Calculations on a Zn atom (bonded to 4 O; 3.24 Å from the defect) at an O vacancy with one H 4.0 Å away (charge -1; as H on metal; the missing O was bonded to 1 Ga and 2 Zn; the metals nearest to the vacant site are Zn at 1.4 Å, Zn at 1.7 Å, Ga at 2.1 Å, Ga at 3.1 Å and Zn at 3.2 Å) in a-GaZnO (Ga:Zn = 1:2) with HSE06 on r²SCAN geometries (remark: such values missed their lab check; a learned potential made the glass; metals trap two of the electrons, and in HSE06 such forms are almost never as stable as charge +1) yield a quadrupole coupling C_Q of ⁶⁷Zn of -22.3 MHz.